First-principles data

magnesium silver gallium sulfide Mg₂AgGaS₄ (I-42m, tetragonal)
functional: PBEsol
remark: without LO-TO splitting
top zone-centre optical mode: 352 cm-1

Hf₂MoSiC₄ (P3m1, trigonal), +2.25% uniaxial strain along [1-100]
functional: r2SCAN
remark: without LO-TO splitting
top zone-centre optical mode: 778 cm-1

Ba₂SeH₂ (I4/mmm, tetragonal)
functional: r2SCAN+D3(BJ)
remark: without LO-TO splitting
top zone-centre optical mode: 872 cm-1

potassium lead iridium hydride KPbIrH₆ (F-43m, cubic)
functional: HSE06
remark: without LO-TO splitting
top zone-centre optical mode: 2033 cm-1

ruthenium gold bismuth oxide RuAuBi₂O₆ (R3, rhombohedral)
functional: r2SCAN
remark: doubtful; without LO-TO splitting
top zone-centre optical mode: 605 cm-1

CsLuRuH6 (F-43m)
functional: PET-OMAD-S (machine-learned potential)
remark: without LO-TO splitting
top zone-centre optical mode: 1797 cm-1

gallium aluminum antimonide Ga₂AlSb₃ (P6₃mc, hexagonal)
functional: r2SCAN
remark: without LO-TO splitting
top zone-centre optical mode: 328 cm-1

Zr3TaN (Pm-3m)
functional: HSE06
remark: without LO-TO splitting
top zone-centre optical mode: 516 cm-1